DFT results

crystal & symmetry & theory & single-crystal elastic constant C44 [GPa] & isotropic Poisson ratio (VRH) & polycrystalline longitudinal sound velocity [km s⁻¹] & transverse wave speed c$_{T}$ in a polycrystalline solid [km s⁻¹] & Debye temperature from elastic wave velocities [K] \\
\hline
ZnGeF6 & P-31c & PET-MAD-S 1.6 (machine-learned potential) & 43.17 & 0.192 & 4.555 & 2.811 & 409.9 \\
tetragonal Nb$_{2}$Si$_{3}$C$_{5}$ & I$\bar{4}$m2 & MACE-MPA-0 (machine-learned potential) & 56.99 & 0.346 & 7.631 & 3.703 & 542.9 \\